DFT results

Pt1 Rh2 Y1 [C2/m, No. 12], neutral Pt-site vacancy (V_Pt) (site 2 of 2), simulation box of 36 atoms / r2SCAN+SOC / DOS near EF (about ±0.4 eV): 0.708 states/eV per atom
moncheite (PtTe2), substitutional Sn impurity at the Te site (Sn_Te), 1/18 substitution / AM05 (remark: doubtful: it includes the strain energy of another functional's geometry) / energy of substitution: -0.28 eV
Fe5 Ni1 [C2/m, No. 12] / r²SCAN (remark: not the ground state) / net spin moment: 2.26 μB per atom
Ge1 Rh2 Si1 Zn4 [P-6m2, No. 187], (11-20) face, d_slab = 6.1 Å / GGA-PBEsol (remark: doubtful: the cells may differ in a second way, such as a distortion that only some of them made, so their differences needn't come from the stated change) / surface formation energy: 1.46 J/m^2